compound	symmetry	theory	result
MnCoAl₂	No. 123	r²SCAN + SOC	Mn orbital magnetic moment (spin quantization axis along c) 0.020 μB; Co orbital magnetic moment (spin quantization axis along c) 0.028 μB; orbital magnetic moment of manganese with spins along the a axis 0.020 μB
Mn₂Co₂IrPtGa₂	No. 115	r²SCAN + SOC	Mn orbital magnetic moment (spin quantization axis along c) 0.042 μB; Ir orbital magnetic moment (spin quantization axis along c) -0.058 μB; Pt orbital magnetic moment (spin quantization axis along c) 0.013 μB; orbital magnetic moment of manganese with spins along the a axis 0.044 μB; orbital magnetic moment of iridium with spins along the a axis -0.076 μB; orbital magnetic moment of platinum with spins along the a axis 0.014 μB
Y₃Mn₂C₆	No. 176	r²SCAN + SOC	Y orbital magnetic moment (spin quantization axis along c) -0.005 μB; orbital magnetic moment of yttrium with spins along the a axis -0.004 μB
Ba₆ZnRu₂O₁₂	No. 12	r²SCAN + SOC	orbital magnetic moment of ruthenium with spins along [1 0 0.11] -0.010 μB; m_orb(Ru) for M ∥ b -0.008 μB
VRh2Pt	P4/mmm	r²SCAN + SOC	V orbital magnetic moment (spin quantization axis along c) 0.008 μB
CrCo₂GaC	No. 123	r²SCAN + SOC	Cr orbital magnetic moment (spin quantization axis along c) 0.003 μB; Co orbital magnetic moment (spin quantization axis along c) 0.026 μB; orbital magnetic moment of chromium with spins along the a axis 0.016 μB
V₂FeB₂	No. 127	r²SCAN + SOC	Fe orbital magnetic moment (spin quantization axis along c) 0.029 μB; orbital magnetic moment of iron with spins along the a axis 0.034 μB
CrAg3Au12	P4/mmm	r²SCAN + SOC	Cr orbital magnetic moment (spin quantization axis along c) -0.029 μB; orbital magnetic moment of chromium with spins along the a axis -0.029 μB
Sc2HfCo9	R-3m	r²SCAN + SOC	Sc orbital magnetic moment (spin quantization axis along c) -0.019 μB; Hf orbital magnetic moment (spin quantization axis along c) -0.038 μB; orbital magnetic moment of scandium with spins along the a axis -0.016 μB; orbital magnetic moment of hafnium with spins along the a axis -0.041 μB
Fe₂IrZn	No. 123	r²SCAN + SOC	Ir orbital magnetic moment (spin quantization axis along c) 0.109 μB; orbital magnetic moment of iron with spins along the a axis 0.090 μB; orbital magnetic moment of iridium with spins along the a axis 0.091 μB
MgTiCo2	Fm-3m	r²SCAN + SOC	Co orbital magnetic moment (spin quantization axis along c) 0.046 μB; orbital magnetic moment of cobalt with spins along the a axis 0.048 μB
CrGeSe3	R-3	r²SCAN + SOC	Cr orbital magnetic moment (spin quantization axis along c) -0.008 μB; orbital magnetic moment of chromium with spins along the a axis 0.005 μB; orbital magnetic moment of selenium with spins along the a axis 0.004 μB
CrMnSb₂	No. 164	r²SCAN + SOC	Cr orbital magnetic moment (spin quantization axis along c) -0.009 μB; Mn orbital magnetic moment (spin quantization axis along c) 0.028 μB; Sb orbital magnetic moment (spin quantization axis along c) 0.012 μB; orbital magnetic moment of chromium with spins along the a axis -0.001 μB; orbital magnetic moment of manganese with spins along the a axis 0.039 μB; orbital magnetic moment of antimony with spins along the a axis 0.012 μB
Mn₂ZnGa	No. 123	r²SCAN + SOC	Mn orbital magnetic moment (spin quantization axis along c) 0.010 μB; orbital magnetic moment of manganese with spins along the a axis 0.010 μB
TaMnAl	No. 74	r²SCAN + SOC	m_orb(Mn) for M ∥ b -0.010 μB; Mn orbital magnetic moment (spin quantization axis along c) -0.006 μB
V₃Mn₃Si₂	No. 155	r²SCAN + SOC	Mn orbital magnetic moment (spin quantization axis along c) 0.016 μB; orbital magnetic moment of manganese with spins along the a axis 0.015 μB
FeCuSb	No. 129	r²SCAN + SOC	Fe orbital magnetic moment (spin quantization axis along c) 0.064 μB; Sb orbital magnetic moment (spin quantization axis along c) 0.005 μB; orbital magnetic moment of iron with spins along the a axis 0.078 μB; orbital magnetic moment of antimony with spins along the a axis 0.005 μB
MnCoCuGe₂	No. 51	r²SCAN + SOC	m_orb(Mn) for M ∥ b 0.020 μB; orbital magnetic moment of manganese with spins along the a axis 0.013 μB
FeNi₇Rh₂	No. 2	r²SCAN + SOC	orbital magnetic moment of iron with spins along [−0.05 1 0.13] 0.058 μB; orbital magnetic moment of rhodium with spins along [−0.05 1 0.13] 0.043 μB; orbital magnetic moment of iron with spins along [1 0.30 0.04] 0.057 μB; orbital magnetic moment of rhodium with spins along [1 0.30 0.04] 0.048 μB
V4Mo3Mn	P4/mmm	r²SCAN + SOC	Mn orbital magnetic moment (spin quantization axis along c) 0.011 μB; orbital magnetic moment of manganese with spins along the a axis 0.011 μB
Ni6RhGa	C2/m	r²SCAN + SOC	Rh orbital moment for magnetization along [4 0 1̄] 0.057 μB; orbital magnetic moment of rhodium with spins along [0.54 0 1] 0.059 μB
NiPd₃	No. 139	r²SCAN + SOC	Ni orbital moment for magnetization along [110] 0.089 μB
MgCoRh₂N	No. 123	r²SCAN + SOC	Rh orbital magnetic moment (spin quantization axis along c) 0.013 μB; m_orb(Co) for M ∥ b 0.023 μB; m_orb(Rh) for M ∥ b 0.004 μB; m_orb(N) for M ∥ b 0.006 μB
Sc₂CoZn	No. 63	r²SCAN + SOC	Sc orbital magnetic moment (spin quantization axis along c) -0.006 μB; m_orb(Sc) for M ∥ b -0.006 μB